Ca2 O4 Pb1 in Pbam, element: O, temperature: 1200, vacancies: 2 | PET-MAD corrected by r2SCAN, by classical dynamics | log₁₀ Dtr of O (or upper bound) at 1200 K for a vacancy fraction of 2% on its sublattice (classical MD, DFT-corrected potential) -8.08 cm²/s | log₁₀ of the 1200 K O ionic conductivity σ (O vacancy fraction 2%, may be an upper limit) -2.54 log₁₀ of S/cm | Arrhenius activation energy of oxygen diffusivity with 2% of oxygen sites unoccupied from MD simulations using a DFT-corrected machine-learning potential 1.20 eV
rhombohedral LaGaO3 in R-3c, element: O, temperature: 1200, vacancies: 2 | PET-MAD corrected by r2SCAN+U, by classical dynamics | log₁₀ Dtr of O (or upper bound) at 1200 K for a vacancy fraction of 2% on its sublattice (classical MD, DFT-corrected potential) -6.18 cm²/s | log₁₀ of the 1200 K O ionic conductivity σ (O vacancy fraction 2%, may be an upper limit) -0.60 log₁₀ of S/cm | Arrhenius activation energy of oxygen diffusivity with 2% of oxygen sites unoccupied from MD simulations using a DFT-corrected machine-learning potential 0.46 eV